First-principles data

According to DD-RSH-CAM, C10Br8N2 (P21/c) (at 2 GPa) has a calculated E$_g$ of 4.25 eV.
According to r2SCAN meta-GGA, AgZnNbO$_4$ (I$\bar{4}$) has a calculated E$_g$ of 2.43 eV.
At the DFT (PBEsol) level, WMo$_3$VC$_5$ (Amm2) (-2% axial strain in the [001] direction) shows a calculated E$_g$ of 0.00 eV.
According to HSE06 hybrid DFT, RuGa (Immm) has a calculated E$_g$ of 0.00 eV.
At the HSEsol level, CdPb2ZnO4 (Imm2) (at 7.5 GPa) shows a calculated E$_g$ of 1.65 eV.
According to DFT-LDA, CBrAs (R3m) (-1.5% (0001) biaxial strain) has a calculated E$_g$ of 2.12 eV.
According to rev-vdW-DF2, Sc$_2$GeI$_2$ (R$\bar{3}$m) (lattice parameters set to Sc$_2$GeAt$_2$ values) (remark: doubtful: the gap is so narrow that the bands may be crossed or inverted) has a calculated E$_g$ of 0.04 eV.
According to GW (G₀W₀@r2SCAN), ordered Sn$_{1.5}$SiGe$_{0.5}$N$_4$ (Cm) (at 10 GPa) has a calculated E$_g$ of 2.62 eV.
According to PBEsol+D3(BJ), C$_{10}$H$_6$Br$_2$AgI$_4$N$_2$ (P$\bar{1}$) (remark: doubtful: a missing or small moment may come from starting with too little spin, or none) has a calculated E$_g$ of 0.00 eV.
At the HSE06+D3(BJ) level, C$_6$H$_2$Cl$_2$N$_2$O (P2$_1$2$_1$2$_1$) (lattice parameters set to C$_6$H$_2$Br$_2$N$_2$O values) shows a calculated E$_g$ of 2.97 eV.
At the Hartree-Fock level, SiCl$_2$F$_3$I (Cmce) shows a calculated E$_g$ of 10.50 eV.
At the HSE06 hybrid DFT level, ordered Hg$_{0.75}$Zn$_{0.25}$Te (Amm2) shows a calculated E$_g$ of 0.32 eV.
According to WC, RhNi$_7$ (Fm$\bar{3}$m) has a calculated E$_g$ of 0.00 eV.
According to HSE06 hybrid DFT, Sr$_2$CaSe$_3$ (Cmcm) (strained +3.38% in shear between [001] and [010]) has a calculated E$_g$ of 2.63 eV.
At the HSE06 hybrid DFT level, CsKInBi (R3m) (at 2 GPa) shows a calculated E$_g$ of 0.76 eV.
According to DFT (PBEsol), TiNbSn2As2 (P4mm) (+1.5% biaxial strain in the (001) plane) has a calculated E$_g$ of 0.00 eV.